First-principles data

| compound | space group | case | functional | remark | result |
|---|---|---|---|---|---|
| Ca2Hf7O16 | R-3 | - | r2SCAN meta-GGA | - | frequency of the highest phonon mode 800 1/cm; phonon band center 350 1/cm; ΘD from the first moment of the phonon DOS 672 K; largest phonon band gap 43 1/cm; energy of zero-point lattice vibrations 65.1 meV/atom; constant-volume specific heat capacity at 298 K 0.303 J g⁻¹ K⁻¹ |
| CaZn7O8 | P3m1 | - | r2SCAN meta-GGA | - | constant-volume specific heat capacity at 298 K 0.513 J g⁻¹ K⁻¹ |
| AsS2 | C2, no. 5 | electrons as charge carriers | r2SCAN with spin–orbit coupling | - | (S²σ/τ)_max at room temperature 9.7 ×10¹⁰ W/(m K² s); (S²σ/τ)_max at T = 600 K 25 ×10¹⁰ W/(m K² s); (S²σ/τ)_max at T = 900 K 36 ×10¹⁰ W/(m K² s) |
| Y3O3S | R-3, no. 148 | electrons as charge carriers | r2SCAN with spin–orbit coupling | The undoped crystal's own electrons and holes change the coefficient by 10 μV/K or more up to 10¹⁸ per cm³ at 900 K, and the second set's often at heavier doping and lower temperature too. Those values hang on the gap, and on giving electrons and holes the same relaxation time. r2SCAN usually makes a gap too narrow. HSE06 gives these bands a gap of 1.39 eV | 600 K Seebeck coefficient when doped to 1e+18 carriers per cubic centimeter -579 uV/K; 600 K Seebeck coefficient when doped to 1e+19 carriers per cubic centimeter -384 uV/K; 600 K Seebeck coefficient when doped to 1e+20 carriers per cubic centimeter -204 uV/K; 600 K Seebeck coefficient when doped to 1e+21 carriers per cubic centimeter -67 uV/K |